| Crystal | Space group | System | Functional | Remark | Result |
|---|---|---|---|---|---|
| silylated amorphous SiO₂ at coverages of 2.1 nm⁻² for OSi(CH3)3 and 2.1 nm⁻² for OH | - | band of the antisymmetric Si-O stretch of O bonded to two Si (the highest in wavenumber of 3 such; one mode per cell), computational cell 1.5 nm² in area | PBEsol | such values missed their lab check in r2SCAN+rVV10; one small patch, and a learned potential made the glass | harmonic vibrational frequency 1092 cm-1 |
| PdBi | P63/mmc | r2SCAN structure | LAK + Boltzmann transport with a constant mean free path | the same calculation in r2SCAN missed its lab check | ordinary R_H at 295 K (H ∥ a, low-field limit, negative if electron-like) -1.14 ×10⁻¹⁰ m³/C; weak-field ordinary Hall constant at 295 K for a c-axis field (positive if hole-like) -1.85 ×10⁻¹⁰ m³/C; direction-averaged ordinary low-field Hall coefficient R_H at 295 K (negative for electrons) -1.37 ×10⁻¹⁰ m³/C |
| wurtzite-phase ZnO | - | stress-free, single domain | LDA | - | elastic tensor component C11 221 GPa; elastic tensor component C12 139 GPa; elastic tensor component C13 124 GPa; elastic tensor component C33 239 GPa; elastic tensor component C44 38 GPa |
| SiCl₂I₂* → SiCl₂I* + I* on the Si-terminated CoSi₂(111) surface | - | - | r2SCAN+rVV10//rev-vdW-DF2 | the same calculation in rev-vdW-DF2 missed its lab check | barrier height from the adsorbed reactant to the transition state 0.36 eV; transition-state energy referenced to the vapour-phase reactant -0.23 eV |
| gaseous RuH2(CO)4⁻ | - | doublet, anion of: tetracarbonyldihydridoruthenium | ωB97X-D3(BJ) | - | minimum Hirshfeld spin population on any H atom 0.00; max. Hirshfeld spin on any one H atom 0.01; min. Hirshfeld spin on one CO ligand 0.04; highest Hirshfeld spin population on one carbonyl ligand 0.67 |
| I⁻ + P channel in DEA to gaseous PI | - | - | r2SCAN-D4//ωB97X-D3(BJ) | not checked against measurements | thermochemical onset at 0 K -0.66 eV |
| (2×2)-O_hcp/Ru(0001) at θ_O = 0.25 | - | Cl atom (bonded to B, and to 2 Ru of the surface) of intact adsorbed BCl3, areal coverage of 0.99 per square nanometer | r2SCAN+rVV10 | at best metastable, as a reacted form is lower | r(Cl-B) 1.99 Å; minimum Cl–Ru bond distance to the substrate 2.52 Å; d_max(Cl–Ru_surf) 2.66 Å; vertical position with respect to the top non-H surface atom prior to adsorption 1.1 Å |
| monoclinic HfO₂ | P2₁/c | carbon-on-oxygen substitution, O sublattice position coordinated by 3 Hf atoms, mean separation 2.08 Å, total spin magnetization 1 μB (charge state +5), 0 μB (charge state +4) | HISS | it has rearranged away from the named sites; one charge is never the lowest (negative U); the host also self-traps holes; such values missed their lab check | optical ionization energy (vertical) for hole detrapping from charge +5 5.13 eV |
| amorphous InGaZnO_x (In/Ga/Zn molar ratio 4/2/3) | - | O atom (neighbours Ga at 1.87 Å (which has 4 O), Ga at 1.90 Å (4 O), Zn at 2.10 Å (4 O), In at 2.38 Å (5 O); 2.35 Å from the defect) at interstitial H (charge -1; as H on metal; nearest metals In at 1.9 Å, In at 1.9 Å, Ga at 2.8 Å, Ga at 2.9 Å and In at 3.2 Å) | r²SCAN | such values missed their lab check; a learned potential made the glass; usually not the lowest form at this charge | oxygen-17 quadrupolar coupling C_Q -4.13 MHz; quadrupole asymmetry parameter η 0.69 |
| aqueous cleavage of the Si-O bond of Si(CH3)3-OSi(OH)3 (a cluster model of a silylated oxide or low-k film) by HF with H3O⁺ | - | 3 extra explicit H2O, [preassociated etchant] = 1 M, direct route, no adduct | PBE0-D3(BJ)/SMD//B3LYP-D4 | this method missed its lab check; the change with temperature is unreliable | log10 of the per-bond transition state theory rate in s⁻¹ at 80 °C with 1 M preformed etchant complex -3.5 |
| one W dopant at a first-layer Pt lattice site of the Pt(111) slab | - | - | BEEF-vdW on rescaled rev-vdW-DF2 geometries | the same calculation in rev-vdW-DF2 missed its lab check on pure metals | substitutional energy of W at the Pt site (μ_W and μ_Pt from the pure solids) -0.64 eV |
| three-step thermal ALD of Ir on Ir(111) (CpIr(ethylene)2 → O₂ → CH₃OH) | - | doses: 10 Pa for 2 s then 100 Pa for 10 s then 100 Pa for 10 s, with 5 s purges | a mean-field microkinetic model on r2SCAN+rVV10//rev-vdW-DF2 (worse than guessing on published processes) | this model missed its lab check; the model has no sink for the precursor's carbon, so any that stays limits growth; no growth of Ir, with solid C favoured; that may be false, as this functional puts deposition too far uphill; not yet steady | net number of Ir atoms deposited per unit area per cycle at 200 °C 0.029 atoms/nm² |
| an O vacancy holding one H in amorphous In-Ga oxide (In:Ga = 3:1) | - | - | HISS | a learned potential made the glass; not checked against measurements; in r2SCAN it would probably ionise first at some sites | standard deviation among sites of the lowest single-hop barrier for hydrogen hopping from a metal to a hydroxyl, charge state +1 0.42 eV; standard deviation of the minimum single-jump activation energy across sites (H hopping among metals, charge +1) 0.57 eV |
| amorphous In-Zn oxide (In:Zn = 1:3) | - | O atom (bonded to 2 In and 2 Zn; 3.22 Å from the defect) at an O vacancy holding one H (charge +1; as H on metal; the missing O was bonded to 1 In and 3 Zn; nearest metals Zn at 1.9 Å, In at 2.1 Å, Zn at 2.3 Å, Zn at 2.8 Å and Zn at 3.2 Å) | r²SCAN | not checked against measurements; a learned potential made the glass; without the cell's charged background, about 0.2 eV higher per unit of positive charge; with the core hole its sign may differ | initial-state O 1s binding energy relative to the average for oxygen in the defect-free film 0.27 eV; initial-state O 1s core-level binding energy shift relative to the same atom in the defect-free structure 0.28 eV |
| AlN in the amorphous state | - | reaction Al-N + H2O → Al-OH + H-N of one molecule with one Al-N bond, for one 1.83 Å bond chosen as representative, with 4 N around the Al under attack and 4 Al around the leaving N, at 104°, 108° and 114° to the bond | PBE0-D3(BJ) on r2SCAN+rVV10 geometries | a learned potential made the glass; the molecule falls apart with no barrier; the attacked bond doesn't fully break | calculated E_g (supercell, Γ, product state) 3.93 eV |
| gas-phase dissociative ionization e⁻ + GaH2Ph → GaH2⁺ + Ph + 2 e⁻ | - | - | r2SCAN-D4//ωB97X-D3(BJ) | not checked against measurements | thermochemical onset at 0 K 10.61 eV |
| complex of added H and an N dangling bond (two Si nearest neighbors) in the vicinity of the Si₄O₅N₂/Si(001) interface | - | within non-crystalline Si₄O₅N₂, 4.5 Å from interface no. 2 | HSE06 | one site in one model; a lower structure may be missing; not checked against measurements | binding energy (positive if bound) relative to interstitial H 4.3 Å into the amorphous Si4O5N2 (Fermi level at the VBM of Si) 3.09 eV; binding energy (positive if bound) relative to interstitial H 4.3 Å into the amorphous Si4O5N2 (Fermi level at mid-gap of Si) 3.09 eV; binding energy (positive if bound) relative to interstitial H 4.3 Å into the amorphous Si4O5N2 (Fermi level at the CBM of Si) 2.03 eV |
| a-SiO₂ between two TaN(001) contacts (4.0 extra O/nm²) | - | Si atom (bonded to 4 O at 1.61 to 1.65 Å; 5.5 Å into the amorphous SiO2 from the electrode's outer plane) in a stack | PBEsol ΔSCF on r2SCAN geometries | atoms' shifts narrowly missed their lab check; one small model of the interface; the oxide's binding energies are probably too high | Si 2p binding energy relative to the Fermi level, calibrated to one measured line 103.57 eV |
| As in place of one Cu atom in the top plane of the Cu(110) surface | - | - | rev-vdW-DF2 | this method missed its lab check on pure metals | As-on-Cu defect formation energy E_f (chemical potentials: gas-phase AsH₃ − 3/2 H₂ for As, elemental solid for Cu) -1.82 eV; energy of the impurity at this site relative to the same kind of site 3.7 Å deep (negative means more stable here) -1.32 eV |
| non-crystalline InGaZnO₄ with 6.9 surface OH groups per square nanometer | - | reaction O-H* + Ru(EtCp)2 → O-Ru(EtCp)* + EtCpH (Ru(EtCp)2 = bis(ethylcyclopentadienyl)ruthenium) at a full inhibitor layer of butanethiol (bound by BuSH + OH* → C4H9S* + H2O; 5.2 per nm²), less one molecule per cell,, 1.16 nm² of surface per supercell | HSE06-D3(BJ)//r2SCAN+rVV10 | not checked against measurements; a spectator ligand has slipped on or left its metal; one patch of a glass that a learned potential made; the reference layer relaxed to a lower form; the slab has a lower form | energy change of reaction from isolated reactants to adsorbed products 3.67 eV |
| C | Fd-3m | La on C's site, charge +1, no free-carrier scattering, 1e20 defects/cm³ | PBEsol (partly with r2SCAN force constants) + T-matrix and Boltzmann transport | the same calculation in r2SCAN missed its lab check on dopants that give free carriers; from a small supercell, whose images affect the defect strongly | lattice thermal conductivity κ_L at 300 K in the mass-only approximation for defect scattering 513 W m-1 K-1; lattice thermal conductivity κ_L at 300 K including only the force-constant perturbation of the defect 761 W m-1 K-1 |
| formation of SiH₂F* and an adsorbed hydrogen atom from SiH₃F* on silicon-terminated C49-type TiSi₂(021) (Miller indices for a < c < b) | - | - | rev-vdW-DF2 | not checked against measurements | energy of reaction with all species adsorbed separately -0.93 eV |
| gaseous SF3Br | - | name: bromotrifluorosulfur | ωB97M-V//ωB97X-D3(BJ) | not checked against measurements | IP_vert 11.73 eV; EA_vert 0.96 eV; electron affinity E(optimized neutral) − E(optimized anion) 2.48 eV |
| gas-phase reaction WOCl4(NCMe) → WOCl4 + MeCN | - | NCMe: acetonitrile | CCSD(T)//PBE0-D3(BJ) | - | reaction enthalpy for bond cleavage at 298 K 64.3 kJ mol⁻¹ |
| dangling O bond (O bonded to only one Al) near the amorphous Al₂O₃/single-layer WSe₂ interface | - | within non-crystalline Al₂O₃, 1.2 Å from interface no. 2 | HISS | one site in one model; one charge is only metastable; the glass itself may hold the carrier; not converged with the cell's size; the same calculation in HSE06 missed its lab check | E(+1/0) − E_v, 1L-WSe₂ -0.80 eV |
| bare W(110) versus amorphous Si₃N₄ with 4.3 NH₂ and 4.3 NH per nm² | - | initial uptake of AlCl3 with no inhibitor, under 10 Pa of precursor | transition-state theory on rev-vdW-DF2//r2SCAN+rVV10 (no better than guessing on published processes) | this method missed its lab check on sticking probabilities; first steps on ideal surfaces, not a film's selectivity; one patch of a glass that a learned potential made; the slab has a lower form; this approach missed its lab check on selectivity; uptake on Si3N4 may be too high; uptake on W(110) may be too high | log10 of the uptake rate ratio of W(110) to Si₃N₄ at 150 °C 0.0; log10 of the uptake rate ratio of W(110) to Si₃N₄ at 250 °C 0.0; log10 of the uptake rate ratio of W(110) to Si₃N₄ at 350 °C 0.0 |
| amorphous InGaZnO_x (In/Ga/Zn molar ratio 3/2/1) | - | O atom (neighbours Ga at 1.83 Å (which has 4 O), In at 2.18 Å (5 O), In at 2.21 Å (5 O); 2.43 Å from the defect) at interstitial H (charge -1; as H on metal; nearest metals Ga at 1.6 Å, In at 2.5 Å, In at 2.7 Å, Ga at 3.2 Å and Ga at 3.3 Å) | r²SCAN | such values missed their lab check; a learned potential made the glass; usually not the lowest form at this charge; includes a lasting rearrangement of the glass | oxygen-17 quadrupolar coupling C_Q 6.87 MHz; quadrupole asymmetry parameter η 0.29 |
| orthorhombic Pca2_1 ZrO₂ doped with Ge on 3.12% of the cation sites, with uncompensated vacancies on 1.56% of the O sites | - | relaxed lattice parameters and positions (zero stress), one Zr₃₁GeO₆₃ SQS, no configurational averaging | HSE06 | not checked against measurements | a-axis lattice constant 5.277 Å; b-axis lattice parameter 5.052 Å; c-axis lattice parameter 5.097 Å |
| free pair of neutral phosphorus and tin atoms | - | Φ = V/V_C, with V_C the bare-nucleus Coulomb repulsion, lowest electronic state found | scalar-relativistic r2SCAN | not checked against measurements | screening function at an interatomic distance of 1.2 Å 0.00564; screening function at an interatomic distance of 1.3 Å 0.00403; screening function at an interatomic distance of 1.4 Å 0.00279; screening function at an interatomic distance of 1.5 Å 0.00183; screening function at an interatomic distance of 1.6 Å 0.00109; screening function at an interatomic distance of 1.8 Å 0.000120 |
| aqueous cleavage of the Si-Cl bond of Si(OSiH3)(OH)2-Cl (a cluster model of SiO2 with leftover Cl) by water | - | direct reaction in pure water with 3 more waters included explicitly, no intermediate adduct | r2SCAN-D4/SMD//B3LYP-D4 | this method missed its lab check | Gibbs free energy of the reactant complex relative to the separated reactants at 25 °C 0.4 kJ mol⁻¹; transition-state free energy relative to infinitely separated reactants at 25 °C (Si–O bond forms as Si–Cl bond breaks, with H transfer) 39.5 kJ mol⁻¹; ΔG(separated reactants → product complex) at 25 °C -32.9 kJ mol⁻¹ |
| Ti₅Si₃ | P6₃/mcm | stoichiometric composition | PBEsol + transition-state theory with r2SCAN vibrations | the same calculation in r2SCAN missed its lab check on diffusion in compounds; a lower path may exist | local Arrhenius slope −k_B ∂ln D/∂(1/T) at 300 °C for net-transport, non-tracer D of Ti within the basal plane 5.12 eV; common logarithm of the basal-plane net-transport diffusivity (not the tracer value) of titanium in cm²/s at 100 °C -67.6; common logarithm of the basal-plane net-transport diffusivity (not the tracer value) of titanium in cm²/s at 300 °C -43.5; common logarithm of the basal-plane net-transport diffusivity (not the tracer value) of titanium in cm²/s at 400 °C -36.8 |
| Si(111), with one H on each top Si atom | - | ordered monolayer of the alkene C8H8 (Si-H* + R-CH=CH2 → Si-CH2CH2R*, R = phenyl), 5.21 molecules per nm², 2 per cell | rev-vdW-DF2 | this kind of calculation missed its lab check; such changes were mostly too negative | change in work function after coating, taken as the vacuum-level step with band bending neglected -0.72 eV |